Calculated properties

gas-phase reaction MoCl3(NH2)2 → MoCl2(NH2)2 + Cl / r2SCAN-D4//PBE0-D3(BJ) / BDE at 298 K 305.9 kJ/mol
gas-phase reaction SiCl2(thf) → SiCl2 + THF, thf: tetrahydrofuran / ωB97M(2)//PBE0-D3(BJ) (remark: not checked against measurements) / BDE at 298 K 80.0 kJ/mol
gas-phase reaction AsMe2(OiPr) → AsMe2 + OiPr / CCSD(T)//PBE0-D3(BJ) (remark: not checked against measurements) / BDE at 298 K 311.6 kJ/mol
gas-phase reaction TePh2 → TePh + Ph / PBE0-D3(BJ) (remark: not checked against measurements) / BDE at 298 K 260.3 kJ/mol / entropy of reaction at 298 K and 1 bar 173 J/(mol K)